Calculated properties

compound & symmetry & method & result \\
\hline
Tl2La2SnTe5 & No. 8 & DFT-HSE06 & calculated bandgap 1.5 eV \\
NaBa2Bi3 & No. 107 & r2SCAN+rVV10 & fraction of incident solar radiation absorbed by a flat surface 47 %; plasmonic FOM (−Re ε/Im ε) at 1064 nm 3.50; spectral reflectance at 1064 nm 72 %; T_vis (daylight, 10 nm thick film) 56 %; reflectance difference between polarizations at 1064 nm 63 points \\
Pb2TeO5 & C2/c & a symmetry test for polarity (on r2SCAN+rVV10's structure) & intrinsic ferroelectric switching field E_sw 0.0 MV/cm \\
Mg2Cu & No. 62 & r2SCAN+rVV10, for the best-conducting or the mean polarisation & energy of the lowest-lying plasmon mode for the most conducting or the mean polarization 11.83 eV \\